DFT results

formula  symmetry  case  functional  remark  result
CH₂CHNCCH₂ on the mixed cobalt/silicon-terminated CoSi₂ (110) surface  -  -  RPBE//rev-vdW-DF2  the same calculation in rev-vdW-DF2 missed its lab check; the surface itself rearranges  E_ads (negative if bound) -1.57 eV; formation energy relative to CH₄(g), NH₃(g) and H₂(g) 5.84 eV
4H-SiC  P6₃mc, hexagonal  Mg_Si–V_Si pair, Si(k) and Si(k) sites, total magnetization 1 μ_B (q = -1) and 2 μ_B (q = -2), metastable structure at q = -2  r²SCAN  the same atoms are lower as another defect; may be a broken-symmetry spin state; the spin is unsure; the pair isn't bound at some charges; this method missed its lab check  (1-/2-) charge transition level above the VBM 1.09 eV; (1-/2-) charge transition level below the CBM 1.51 eV
amorphous InGaZnO_x (In/Ga/Zn molar ratio 2/3/1)  -  O atom (bonded to 2 In and 2 Ga at 2.01 to 2.39 Å), no defects, quench #8  HSE06 on r2SCAN geometries  such values missed their lab check; a learned potential made the glass; the sign means little, as η is near 1  ¹⁷O quadrupole coupling C_Q (eQV_zz/h) 2.22 MHz
Tm:HfO₂ in the antipolar Pbca phase, 6.25 cation% Tm, with compensating V_O on 1.56% of O sites  -  zero external stress, random alloy modelled by one Hf₃₀Tm₂O₆₃ SQS  r2SCAN+rVV10  not checked against measurements  shortest pseudocubic lattice parameter 5.019 angstrom; intermediate pseudocubic lattice constant 5.064 angstrom; pseudocubic long-axis length 5.232 angstrom